{"compound": "C4 Nb3 Sc1 Y1", "space_group": "Cm", "method": "r²SCAN", "density [g/cm³]": 6.258, "mean distance to the nearest neighbour [Å]": 2.192, "lattice constant a [Å]": 10.66, "lattice constant b [Å]": 3.209, "lattice constant c [Å]": 8.092, "β of the conventional cell [°]": 118.0}
{"compound": "As2 B2 Ga1 N1", "space_group": "P3m1", "system": "neutral antisite B on the Ga sublattice, 54-atom host supercell, chemical potentials taken from the elemental phases", "method": "SCAN+rVV10", "remark": "doubtful: it includes the strain energy of another functional's geometry", "defect formation energy [eV]": 1.8}
{"compound": "Co2 Ge4 Ti2 Zr1", "space_group": "C2/m", "method": "r²SCAN+rVV10", "density of states within about 0.4 eV of the Fermi level [states/eV per atom]": 0.619}
{"compound": "Se4 Sn1 Zn2", "space_group": "P-42m", "system": "neutral Se vacancy defect, 28-atom host supercell, chemical potentials taken from the elemental phases", "method": "GGA-PBEsol", "defect formation energy [eV]": 1.6}
{"compound": "Mo15 Nb1", "space_group": "Pm-3m", "system": "neutral Mo vacancy defect (site 3 of 4), 32-atom simulation cell", "method": "r²SCAN+D3(BJ)-ATM", "density of states within about 0.4 eV of the Fermi level [states/eV per atom]": 0.583}
{"compound": "(11-20) Ga1 La4 Zn3 surface", "space_group": "R-3m", "system": "thickness t = 10.4 Å", "method": "HSE", "calculated band gap [eV]": 0.0}
{"compound": "Al4 La1 Nb2", "space_group": "I4/mmm", "method": "HSE03", "density of states within about 0.2 eV of the Fermi level [states/eV per atom]": 0.713}
{"compound": "ordered HfS1.25Se0.75", "space_group": "P3m1", "method": "r²SCAN+D3(BJ)-ATM", "calculated widest gap near the Fermi level [eV]": 1.012, "calculated gap between filled and empty levels [eV]": 1.012}
{"compound": "Au7 Cu8 V1", "space_group": "I4/mmm", "system": "pair in the middle configuration", "method": "PBEsol+DMFT", "largest lasting moment of a d shell in the paramagnet [μB]": 2.944, "largest instantaneous moment of a d shell [μB]": 3.223}
{"compound": "(001) Cu1 Ga1 Mg4 surface", "space_group": "C2/c", "system": "thickness t = 4.8 Å", "method": "HSE", "density of states within about 0.2 eV of the Fermi level [states/eV per atom]": 0.353}
{"compound": "Pb1 Rb2 S4 Th1", "space_group": "P2/m", "system": "substitutional Br on the S site (next to 1 Pb, 3 Rb and 2 Th), 12.5% Br-doped", "method": "r²SCAN", "calculated widest gap near the Fermi level [eV]": 1.688, "calculated gap between filled and empty levels [eV]": 0.508}
{"compound": "ordered Cd0.6Zn0.4S", "space_group": "Imm2", "method": "r²SCAN", "calculated smallest direct gap [eV]": 1.825}